Computed values

Zn2Cd3SSe4 (space group Imm2, #44), +0.75% biaxial strain in the (001) plane by HSE06 -> theoretical band gap 1.82 eV
ScGaAlN3 (space group Imm2, #44), -3% biaxial strain in the (001) plane by B1WC -> theoretical smallest direct gap 2.773 eV
NaBC (space group P6_3/mmc, #194), +3% biaxial strain in the (0001) plane by PBEsol (remark: doubtful) -> static dielectric constant 12.6
SnVAsO6 (space group P312, #149) by r2SCAN (remark: not the ground state) -> formation energy -1.83 eV per atom